r²SCAN gives a Fᵢ center in alpha-alumina a nearest-neighbour F–Al distance, charge state +3 of 1.79 Å and a nearest-neighbour F–Al distance, charge state +2 of 1.80 Å.